When a surface Mo atom (bonded to 10 Mo, and to 3 C and Pt of the adsorbate; 0.2 Å above the adsorbate-free surface's top heavy atom) beside the adsorbed product of the step Pt(MeCp)Me3 → Pt(MeCp)Me2* + Me* on adsorbate-free Mo (110) facet (adsorbate coverage of 0.89 per nm²) is calculated with r2SCAN on r2SCAN+rVV10 geometries (remark: the product may have lower forms), the ground-state QTAIM charge of Mo is 0.48 e and the q_Bader(Mo) with the core hole (hole charge included) is 0.01 e.